Simulation summary

DFT-LDA gives rhombohedral BiPFe2O6 (R3m) (spin-restricted) a density of states within about 0.2 eV of the Fermi level of 0.842 states/eV per atom.
DFT (PBEsol) gives hexagonal HfMoN2 (P-6m2) (pressure: 10 GPa) a density of states within about 0.2 eV of the Fermi level of 0.286 states/eV per atom and a mean Fermi velocity of 2.566 10⁵ m/s.
r2SCAN meta-GGA predicts that β-tin germanium has a density of states within about 0.2 eV of the Fermi level of 0.367 states/eV per atom and a mean Fermi velocity of 14.25 10⁵ m/s.
DFT (PBEsol) gives orthorhombic ordered W0.5Mo0.5 (Amm2) (ε_[010] = +0.75%, uniaxial) a density of states within about 0.2 eV of the Fermi level of 0.537 states/eV per atom, an energy relative to the unstrained cell of 1.070 meV/atom and a uniaxial stress, positive in tension of 3.083 GPa.
DFT (PBEsol) predicts that Heusler MnNi2Sn (Fm-3m) (ε_[110] = +2%, uniaxial) has a density of states within about 0.2 eV of the Fermi level of 0.658 states/eV per atom, a mean Fermi velocity of 4.300 10⁵ m/s, a spin polarisation near the Fermi level of -27.87 %, a largest spin moment on one atom of 3.469 μB, an energy relative to the unstrained cell of 1.347 meV/atom and a uniaxial stress, positive in tension of 1.979 GPa.
DFT (PBEsol) predicts that NaCl-type indium(II) telluride (pressure: 3 GPa) has a density of states within about 0.2 eV of the Fermi level of 0.457 states/eV per atom.
DFT (PBE) gives orthorhombic WTiO4 (Cmmm) (+3% biaxial strain parallel to (010), zero out-of-plane strain) a density of states within about 0.2 eV of the Fermi level of 0.689 states/eV per atom.
optB88-vdW predicts that PtNiSi (I-4m2) has a density of states within about 0.2 eV of the Fermi level of 0.500 states/eV per atom and a mean Fermi velocity of 5.827 10⁵ m/s.
DFT (PBEsol) gives orthorhombic Ta2TiSi6 (C222) (ε_[010] = -2%, uniaxial) a density of states within about 0.2 eV of the Fermi level of 0.229 states/eV per atom, an energy relative to the unstrained cell of 6.907 meV/atom and a uniaxial stress, positive in tension of -7.888 GPa.
r2SCAN meta-GGA predicts that rhombohedral TiW2B6 (R-3m) has a density of states within about 0.2 eV of the Fermi level of 0.382 states/eV per atom.
r²SCAN+D3(BJ) gives rhombohedral AgAl (R-3m) a density of states within about 0.2 eV of the Fermi level of 0.314 states/eV per atom and a mean Fermi velocity of 9.637 10⁵ m/s.
GFN1-xTB (tight binding) gives ZrPt2Se6 (P-3m1) (-2% uniaxial strain along [1-100]) (remark: doubtful: it relaxed to a cell whose proportions differ from the given one's by over 8%) a density of states within about 0.2 eV of the Fermi level of 0.505 states/eV per atom, an energy relative to the unstrained cell of 0.590 meV/atom and a uniaxial stress, positive in tension of -1.916 GPa.
r2SCAN meta-GGA gives CaRuO2Se (P4/mmm) (at 5 GPa) a density of states within about 0.2 eV of the Fermi level of 0.603 states/eV per atom.
DFT (PBE) predicts that tetragonal SrCuNiAs2 (I-4m2) ((110) in-plane biaxial strain of +0.75%) has a density of states within about 0.2 eV of the Fermi level of 0.469 states/eV per atom.
revTPSS predicts that tetragonal Ba2Zr2N3F3 (P4mm) ((001) in-plane biaxial strain of -1.5%) (remark: doubtful: the k-mesh, or the interpolation on it, may be too coarse) has a density of states within about 0.2 eV of the Fermi level of 0.129 states/eV per atom.
DFT (PBE) predicts that WCO (C2/m) has a density of states within about 0.2 eV of the Fermi level of 0.383 states/eV per atom.